DFT results

HSE06 run on AlN, pair made of Al-site Mg and Al-site Si, charge +1, spin 1/2, about C1 symmetry, nucleus: N with 4 Al at 1.89 to 1.90 Å, 2.91 Å from the atom with the most spin finished: principal component of A(¹⁴N) with the smallest absolute value = -0.78 MHz, ¹⁴N principal hyperfine coupling constant (middle by magnitude) = -0.81 MHz, largest-magnitude principal value of the ¹⁴N hyperfine tensor = 9.02 MHz, core-polarization contribution to the ¹⁴N isotropic hyperfine coupling constant = -3.16 MHz